Computed values

formula	space group	system	method	result
H4GeNCl3	R3	at 0.5 GPa	vdW-DF2	calculated energy band gap 2.50 eV
ordered Sc0.25In0.5Al0.25N	Cmmm	-	SevenNet-0 (machine-learned potential)	average volume per atom 11.7 Å^3/atom
TiSn3S4Se4	P3m1	-	r2SCAN+D3(BJ)	enthalpy of formation -0.69 eV atom⁻¹
CaCoS2O8	C2/m	-	DFT (LDA)	magnetization M 0.25 μ_B/atom